Simulation summary

compound  symmetry  case  functional  work function [eV]
Mg2FeIr2  P4/nmm  (001) surface  DFT-r2SCAN  2.81
Lu2InSi2  Pbam  (100) surface  DFT-r2SCAN  3.10
orthorhombic Al₃Fe₂Ni  Pmmm  (103) surface plane  DFT-r2SCAN  4.70
CsTa3S6  P63/mcm  (0001) surface  DFT-r2SCAN  1.86
W4ReB2P  I4/mcm  (213) surface  DFT-r2SCAN  4.78
Ni8In4MoTe8  P63/mmc  (0001) surface  r2SCAN+rVV10  4.21
tetragonal AlCr₂  I4/mmm  (110) surface plane  DFT-r2SCAN  4.79
orthorhombic IrO₄Ti  Cmmm  (010) surface plane  DFT-r2SCAN  6.05
orthorhombic MnSn  Pnma  (211) surface plane  DFT-r2SCAN  4.24
monoclinic Ir₃Ti₂Zn  C2/m  (001) surface plane  DFT-PBEsol  4.80
orthorhombic CoSiZr  Pnma  (101) surface plane  DFT-r2SCAN  3.44
tetragonal CNb₃Si₃W₂  P4/mmm  (001) surface plane  r2SCAN+rVV10  4.60
cubic AlCuZn  F4̄3m  (100) surface plane  DFT-r2SCAN  3.90
orthorhombic GaGd₂Hf₃N₃  Cmcm  (130) surface plane  DFT-r2SCAN  3.25
Zr3Ta8C7  C2/m  (100) surface  DFT-r2SCAN  4.53
monoclinic CFe₁₂N₂  C2/c  (111̄) surface plane  DFT-r2SCAN  4.16
monoclinic GeSi₃Ti₄  P2₁/m  (012) surface plane  DFT-r2SCAN  4.06
monoclinic Al₂Ir₃Li₂Os₃Sn₃Ta₅  C2  (100) surface plane  DFT-r2SCAN  3.50
monoclinic Al₅GeNi₂  P2₁/m  (100) surface plane, spin polarisation off  DFT-r2SCAN  4.50
orthorhombic MnOs₂  Cmcm  (001) surface plane  DFT-r2SCAN  4.84
tetragonal CuNbNi₂  I4/mmm  (112) surface plane, spin polarisation off  DFT-r2SCAN  4.70
Pt4Be  I4/m  (210) surface  DFT-r2SCAN  5.52
orthorhombic BMn₃  Cmcm  (011) surface plane  DFT-r2SCAN  4.74
Cr4ReB3  I4/mcm  (101) surface  DFT-r2SCAN  4.61